Calculated properties

LDA run on tungsten mononitride (WN) (space group P6₃/mmc, no. 194), (0001) plane strained biaxially by +3%, remaining dimensions unchanged finished: mean density of states in a window of roughly ±0.2 eV centred on EF = 0.343 states/eV per atom
PBE run on TlRbH₂ (space group P4/mmm, no. 123) finished: B0 = 18 GPa
PBEsol run on Fe₅Co₃ (space group C2/m, no. 12), (001) plane strained biaxially by +2.4%, remaining dimensions unchanged finished: average nearest-neighbor distance ⟨dNN⟩ = 2.429 angstrom, shortest Fe–neighbor distance in the first coordination shell = 2.426 angstrom, distance from Fe to its farthest first-shell neighbor = 2.486 angstrom
PBEsol run on Au3Ag2 (space group P4/mmm) finished: volume = 17 Å3/atom
LDA run on Mg₂Co₃Ni₃C₂ (space group P4mm, no. 99) finished: mean density of states in a window of roughly ±0.2 eV centred on EF = 0.622 states/eV per atom, energy relative to the P4̄m2 ordering = -5.993 meV per atom
LDA run on Ag₆AlAs (space group Pmm2, no. 25) finished: volume = 16 Å3/atom
PBE run on Ba₂Mn₂Sb₃Bi (space group I4mm, no. 107) (remark: without LO-TO splitting) finished: ω_max(Γ) = 195 cm⁻¹
GLLB-SC run on Mg4GeSiO8 (space group P3m1), -1.6% uniaxial strain along [0001] finished: hole effective mass (harmonic mean over directions) = 4.591 m_0